{"formula": "BaTiO3", "sg": "P4mm", "case": "cleavage on the (110) plane, tetragonal perovskite structure, a cut that shares one atomic plane's atoms between the two sides, with O outermost on both sides", "xc": "DFT (r2SCAN)", "remark": "in r2SCAN the structure is unstable, or nearly so, even before it's strained; this cut was chosen for its relaxed work, and a flat one may break fewer bonds", "surface broken bond density Db [per nm²]": 25.9}